Within r²SCAN, a (001)-oriented Y2Ni2Cu surface in Immm (no spin) is found to have a surface formation energy of 1.30 J/m^2. Within r²SCAN, Ca2AlO3Br in P4/nmm is found to have an atomic volume of 14.9 Å³/atom. Within r²SCAN, BiInTa2O8 in P2/c is found to have a rigidity modulus of 67 GPa and a modulus of elasticity of 177 GPa. Within r²SCAN, InTi4N3 in P6_3/mmc is found to have a highest zone-centre vibrational wavenumber excluding the longitudinal-optical (LO) shift of 594 cm^-1. RbSbClF3 in Pbca was studied in r²SCAN, where its net magnetic moment μ equals 0.00 μB per atom. CaGaN in P4/nmm was studied in r²SCAN, where its bulk modulus equals 84 GPa. Ni13Pd2 in P-1 was studied in r²SCAN, where its density equals 9.52 g cm⁻³, its signed distance to the hull of all other phases (positive above) equals 108 meV atom⁻¹, its cohesive energy per atom equals 4.48 eV/atom and its DOS at EF equals 1.16 per eV per atom. Within GGA-PBEsol, Zr7Ta8ReC16 in P-1 is found to have a ΔHf of -0.74 eV/atom. SrCa3Mg4Si8O24 in P2 was studied in HSE, where its calculated bandgap equals 6.96 eV. HgCdTeSe in R3m was studied in HSE06+D3, where its atomic volume equals 30.6 Å³/atom. CaGeO3 in C2/c was studied in r²SCAN, where its electronic dielectric constant equals 3.01, its min. optical phonon freq. (Γ point) equals 50 cm^-1 and its highest phonon frequency at Γ with the non-analytical term correction equals 915 cm^-1. Within an optimally tuned hybrid with spin-orbit coupling, Cu2HfSe3 in C2/m is found to have a calculated bandgap of 1.37 eV. LiGd4Pd2Sb in I4/mcm was studied in r²SCAN, where its density equals 8.05 g cm⁻³, its signed distance to the hull of all other phases (positive above) equals 32 meV atom⁻¹, its cohesive energy per atom equals 4.33 eV/atom and its DOS at EF equals 0.60 per eV per atom. Within r²SCAN, dilute-limit Rh incorporation in V9Fe3Ga4 in Pm is found to have a solution energy of Rh of -1.42 eV, a Rh solution enthalpy at saturation of -0.21 eV and a ΔV per Rh atom of 1.9 Å^3. Mg2ZnS3 in Cc was studied in HSE, where its calculated bandgap equals 4.16 eV. Within r2SCAN+rVV10, a (112)-oriented YAg2 surface in I4/mmm is found to have a vacuum work function of 3.03 eV. TcGaSi in I4/mmm was studied in r²SCAN, where its ΔHf equals -0.40 eV/atom. Within r2SCAN+rVV10, Y2RhGa in Fm-3m is found to have a calculated bandgap of 0.00 eV. Within r²SCAN, Hf4RuCu in F-43m is found to have a rigidity modulus of 46 GPa and a modulus of elasticity of 126 GPa. Within r2SCAN+rVV10, ReB26N27 in Cm is found to have a ΔHf of -1.26 eV/atom. chalcopyrite BeSnAs2 in I-42d (temperature: 300, doping: 20) was studied in r²SCAN, where its Fermi surface complexity factor at 300 K for an electron concentration of 10²⁰ cm⁻³ equals 2.6, its thermoelectric power factor (PF) anisotropy ratio, best/worst axis, with electron doping optimized for the best axis (T = 300 K) equals 8.0, its Fermi surface complexity factor at 300 K for a hole concentration of 10²⁰ cm⁻³ equals 2.4 and its peak σS² along the most favourable axis relative to σS² along the least favourable axis at equal p-type doping (300 K) equals 1.2. Within HSE, pyrochlore lanthanum dititanate in Fd-3m is found to have a ΔHf of -3.43 eV/atom. Within r²SCAN, the point defect H_i in MgZn2-type BaMg2 (remark: in a cell of 12 atoms) is found to have an Eb of one added H atom of 0.38 eV and a relaxation volume of one H interstitial of 1.6 Å^3. LiSbO2 in C2/c was studied in r²SCAN, where its r2SCAN high-frequency relative permittivity equals 3.93.